Simulation summary

Rh(111) (clean surface), surface Rh atom (bonded to 9 Rh, and to Cl and W of the adsorbate; 0.1 Å above the adsorbate-free surface's top heavy atom; one of 2 alike) beside reacted WCl6 (split into Cl5W (on Rh) and Cl (on Rh)), surface coverage 1.01 nm⁻² by RPBE ΔSCF on r2SCAN+rVV10 geometries (remark: its lab check passed, but had no case like this; other products may be lower) -> core-level Rh 3d5/2 binding energy (from the Fermi level, calibrated to one measured line) 307.08 eV, core-level Rh 3d5/2 binding-energy shift (relative to the substrate's own line) -0.14 eV